DFT results

crystal & space group & system & functional & remark & defect formation enthalpy ΔHf [eV] \\
\hline
Pb₄S₃Te & #8 & neutral V_{S} (6-fold site), 32-atom supercell, referenced to the pure elements & rVV10 & - & 2.52 \\
Al₂GaSc₂N₅ & #44 & neutral V_{Ga}, 50-atom supercell, referenced to the pure elements & DFT (LDA) & doubtful: it includes the strain energy of another functional's geometry & 7.57 \\
SnZn₂Sc₂ & #127 & neutral Sc_{Zn}, 30-atom supercell, referenced to the pure elements & DFT (LDA) & doubtful: it includes the strain energy of another functional's geometry & 1.32 \\
La₂MgSi₂ & #127 & neutral V_{La}, 30-atom supercell, referenced to the pure elements & DFT-PBEsol & - & 4.07 \\
HgCd₂Mg₂Te₅ & #5 & neutral V_{Te} (next to 1 Cd, 1 Hg and 2 Mg), 30-atom supercell, referenced to the pure elements & DFT-r2SCAN & - & 2.33 \\
Al₂InAsSb₂ & #1 & neutral Oᵢ, 48-atom supercell, referenced to the pure elements & SCAN & doubtful: it includes the strain energy of another functional's geometry & -2.03 \\
MnC₂N₂S₂ & #2 & neutral V_{S}, 28-atom supercell, referenced to the pure elements & MACE-MPA-0 (machine-learned potential) & doubtful: it includes the strain energy of another functional's geometry & 1.33 \\
V3Ni5 & Pbam & neutral V-on-Ni antisite (site 3 of 3), 32-atom cell, Ni-rich & DFT-HSE06 & doubtful: it includes the strain energy of another functional's geometry & 0.72 \\
Na4NiTeO6 & P-1 & neutral Ni vacancy, 48-atom cell, from the pure elements & r2SCAN+rVV10 & doubtful: it includes the strain energy of another functional's geometry & 4.10 \\
SnGaCa & #194 & neutral V_{Ca} (next to 6 Sn), 36-atom supercell, referenced to the pure elements & SevenNet-0 (machine-learned potential) & - & 2.17 \\
PtLaSb & #186 & neutral V_{La}, 24-atom supercell, referenced to the pure elements & DFT-PBEsol & - & 4.51 \\
Y₄C₂Te & #11 & neutral V_{Te}, 28-atom supercell, referenced to the pure elements & DFT-PBEsol & - & 3.80 \\
Co₁₂W₂NbTa & #25 & neutral V_{Co} (site 2 of 8), 32-atom supercell, referenced to the pure elements & r2SCAN+rVV10 & - & 2.00 \\
Ca2S & R-3m & neutral Ca vacancy (3-fold site), 24-atom cell, Ca-rich & r2SCAN-L & doubtful: it includes the strain energy of another functional's geometry & 1.62 \\
Ni₃PdLaB & #191 & neutral Pd_{La} (18-fold site), 36-atom supercell, referenced to the pure elements & r2SCAN+rVV10+SOC & doubtful: it includes the strain energy of another functional's geometry & 1.51 \\
CoPd12In3 & P4/mmm & neutral In vacancy (site 1 of 2), 32-atom cell, from the pure elements & MACE-MPA-0 (machine-learned potential) & - & 3.26 \\
SnSr₂Sb₂ & #127 & neutral Sb_{Sn}, 30-atom supercell, referenced to the pure elements & DFT-HSE06 & doubtful: it includes the strain energy of another functional's geometry & -0.06 \\
SnAg₇Au₃ & #156 & neutral Snᵢ, 33-atom supercell, referenced to the pure elements & rev-vdW-DF2 & doubtful: it includes the strain energy of another functional's geometry & -1.03 \\
Co₄B₆O₁₃ & #217 & neutral V_{B}, 46-atom supercell, referenced to the pure elements & DFT-HSE06 & not the ground state; doubtful: it includes the strain energy of another functional's geometry & 11.07 \\
CuMoTi & #129 & neutral Cu_{Ti}, 24-atom supercell, referenced to the pure elements & DFT-PBEsol & - & 1.30 \\
YCu2Sb2S2O4 & I4/mmm & neutral Sb vacancy, 44-atom cell, from the pure elements & rVV10 & - & 3.03 \\
Ti₃Zr₄N₇ & #2 & neutral V_{Ti} (site 2 of 2), 28-atom supercell, referenced to the pure elements & DFT-r2SCAN & - & 2.91 \\
WSc₆Sb₂ & #157 & neutral V_{Sc} (11-fold site), 27-atom supercell, referenced to the pure elements & DFT-r2SCAN & - & 2.62 \\
In6PAs5 & R3 & neutral Cu interstitial, 24-atom cell, from the pure elements & DFT-r2SCAN & - & 1.83 \\
HfTiS2Se2 & Pm & neutral Se-on-S antisite (next to 2 Hf and 1 Ti), 24-atom cell, from the pure elements & r2SCAN+D3(BJ) & - & 0.49 \\
SnPb₄Se₂Te₃ & #44 & neutral V_{Se} (site 1 of 2), 30-atom supercell, referenced to the pure elements & r2SCAN+SOC & doubtful: it includes the strain energy of another functional's geometry & 2.21 \\
Pb7S4Se3 & C2/m & neutral S vacancy (site 2 of 2), 42-atom cell, from the pure elements & DFT-PBEsol & - & 2.15 \\
Ga₇AuLa₂ & #115 & neutral Cᵢ, 30-atom supercell, referenced to the pure elements & SOGGA & doubtful: it includes the strain energy of another functional's geometry & 2.42 \\
AlZnCa₆ & #12 & neutral V_{Ca} (13-fold site), 32-atom supercell, referenced to the pure elements & DFT-HSE06 & doubtful: it includes the strain energy of another functional's geometry & 1.84 \\
Sr2AgBi & Fm-3m & neutral Sr vacancy, 32-atom cell, from the pure elements & GAM & - & 1.60 \\
Cs₄Cu₂SbBi & #38 & neutral V_{Cs} (16-fold site), 32-atom supercell, referenced to the pure elements & r2SCAN+D3(BJ) & - & 1.57 \\
Al₄Co₂Fe & #139 & neutral Co_{Al}, 28-atom supercell, referenced to the pure elements & DFT-r2SCAN & doubtful: it includes the strain energy of another functional's geometry & 1.60 \\